First-principles data

DFT-PBE predicts that HfPdSi [Pnma, No. 62] (remark: doubtful: it includes the strain energy of another functional's geometry) has a formation energy per atom of -0.9 eV per atom. DFT-PBE gives Zr6AlSiC4 [P-6m2, No. 187] a formation energy per atom of -0.8 eV per atom. DFT-r2SCAN gives Hf3SnO8 [I-42m, No. 121] a formation energy per atom of -3.3 eV per atom. RPBE predicts that cadmium hafnate [Cm, No. 8] (remark: doubtful: it includes the strain energy of another functional's geometry) has a formation energy per atom of -2.3 eV per atom.